First-principles data

Within HSEsol, ZrTi3N4 [I4/mmm] is found to have a density of states within about 0.2 eV of the Fermi energy of 0.333 states/eV per atom.

Within r2SCAN+D3(BJ), S2Se2VW [P3m1, #156] is found to have a density of states within about 0.2 eV of the Fermi energy of 0.149 states/eV per atom, a spin polarisation of the electronic states near the Fermi level of -64.27 % and a maximum atom-resolved spin moment of 0.980 Bohr magnetons.

Al4Mo [R-3m, #166] was studied in PBEsol, where its density of states within about 0.2 eV of the Fermi energy equals 0.444 states/eV per atom, its unscreened plasma energy averaged over polarisation directions equals 6.495 eV, its Drude plasma frequency for light polarized in the basal plane equals 7.135 eV, its intraband plasma frequency ωp (E ∥ c) equals 4.974 eV, its ⟨ρλ⟩ (orientational average) equals 9.739 10⁻¹⁶ Ω m² and its ρλ perpendicular to the c-axis equals 8.335 10⁻¹⁶ Ω m².

Ca2NiPdZn [Imm2, #44] was studied in HSE12, where its density of states within about 0.2 eV of the Fermi energy equals 0.315 states/eV per atom.

Ag2AlCo3 [C2/m, #12] was studied in rev-vdW-DF2, where its density of states within about 0.2 eV of the Fermi energy equals 0.877 states/eV per atom, its spin polarisation of the electronic states near the Fermi level equals -60.23 % and its maximum atom-resolved spin moment equals 1.670 Bohr magnetons.

InGa2NSb2 [Cm] was studied in HSE06, where its density of states within about 0.2 eV of the Fermi energy equals 0.076 states/eV per atom.

Within PBEsol, ordered CdSe0.8Te0.2 [R-3m, #166] is found to have a density of states within about 0.2 eV of the Fermi energy of 0.207 states/eV per atom.

Pb2Zr [Cmcm, #63] was studied in LDA (VWN), where its density of states within about 0.2 eV of the Fermi energy equals 0.393 states/eV per atom.

AuCaPd [Imma, #74] was studied in r2SCAN+rVV10+SOC, where its density of states within about 0.2 eV of the Fermi energy equals 0.293 states/eV per atom.

La2Ga3C [Imm2] was studied in PBEsol, where its density of states within about 0.2 eV of the Fermi energy equals 0.474 states/eV per atom.

NiAuIn [Imma] (+3% uniaxial strain along [010], other dimensions held) was studied in HISS+SOC, where its density of states within about 0.2 eV of the Fermi energy equals 0.319 states/eV per atom, its E_strained − E_unstrained equals 6.515 meV atom⁻¹ and its stress along the uniaxial loading direction (positive for tension) equals 3.781 GPa.

Within r2SCAN+D3(BJ)-ATM, Al3Cu3NbTa [P4mm, #99] (-1.5% biaxial strain in the (001) plane) is found to have a density of states within about 0.2 eV of the Fermi energy of 0.473 states/eV per atom, an E_strained − E_unstrained of 4.694 meV atom⁻¹ and a mean in-plane stress σ∥ (positive = tensile) of -3.560 GPa.

Within r²SCAN, AgPt [P-6m2, #187] is found to have a density of states within about 0.2 eV of the Fermi energy of 0.382 states/eV per atom, a mean Fermi velocity ⟨vF⟩ of 9.195 10⁵ m/s, an unscreened plasma energy averaged over polarisation directions of 7.182 eV, a Drude plasma frequency for light polarized in the basal plane of 7.829 eV, an intraband plasma frequency ωp (E ∥ c) of 5.670 eV and a ⟨ρλ⟩ (orientational average) of 8.675 10⁻¹⁶ Ω m².

AsNTi2 [P6_3/mmc, #194] (on the lattice of Ti2NP) was studied in LDA, where its density of states within about 0.2 eV of the Fermi energy equals 0.322 states/eV per atom.

Within PBEsol, Cu4P2Sr [R-3m, #166] is found to have a density of states within about 0.2 eV of the Fermi energy of 0.238 states/eV per atom.

Fe3Mn2 [Fmmm, #69] (at 12 GPa) was studied in PBEsol, where its density of states within about 0.2 eV of the Fermi energy equals 1.326 states/eV per atom, its spin polarisation of the electronic states near the Fermi level equals 39.61 % and its maximum atom-resolved spin moment equals 2.142 Bohr magnetons.